Calculated properties

With r²SCAN+rVV10, from the Fermi surface, we obtain for KPb4S5 [I4/m] a mean plasma frequency of 2.37 eV.

With r²SCAN, from the Fermi surface, we obtain for Li₄PtSr [Pmma, No. 51] a mean plasma frequency of 3.59 eV.

With r²SCAN, from the Fermi surface, we obtain for Ba₂O₉Ta₅ [P4/mmm, No. 123] a mean plasma frequency of 3.18 eV.

Calculations on AlC₃Ta₄ [P6₃/mmc, No. 194] with r²SCAN, from the Fermi surface yield a mean plasma frequency of 3.56 eV.

Calculations on InLa₂Ni₂ [P4/mbm, No. 127] with r²SCAN, from the Fermi surface yield a mean plasma frequency of 3.62 eV.

Calculations on HfMgPd [P4/nmm, No. 129] with r²SCAN, from the Fermi surface yield a mean plasma frequency of 5.12 eV.

Calculations on SbTe [P-3m1] with r²SCAN, from the Fermi surface yield a mean plasma frequency of 0.46 eV.

With r²SCAN, from the Fermi surface, we obtain for Ir₈Mn [I4/mmm, No. 139] a mean plasma frequency of 5.62 eV.